Crystal  Symmetry  Case  Method  Remark  Lowest q = 0 optical phonon frequency ν_opt (minus sign if imaginary) [cm-1]
BiAlFe6N2  Fm-3m  -  PET-OMat-S (machine-learned potential)  -  64.27
rutile FeF2  P4_2/mnm  +1% [001] uniaxial strain  GGA-PBE  doubtful  83.67
Na3As-type Na3Sb  -  -  PBEsol+D4  -  45.01
fluorite-type LaH2  Fm-3m  -  r²SCAN  -  804.1
GeSi2O6  C2  +3% [100] uniaxial strain  rigid-ion Morse (force field)  -  113.8
CrTiBi2O8  I-4  -  PET-MAD-S 1.6 (machine-learned potential)  -  59.81
ordered In0.5Ga0.5N  P3m1  -  LDA  -  105.9
AlCu2Ru  Fm-3m  -  PET-OMat-S (machine-learned potential)  -  177.1
wurtzite InN  P63mc  +3% biaxial strain in the (0001) plane  GGA-PBEsol  -  89.74
CoCu2Au  F-43m  -  SevenNet-l3i5 (machine-learned potential)  -  107.8
TiAl2BaO6  R32  -  r²SCAN  -  -325.3
AlCuOSe  R3m  -  SevenNet-0 (machine-learned potential)  doubtful: it relaxed to a cell whose proportions differ from the given one's by over 8%  53.67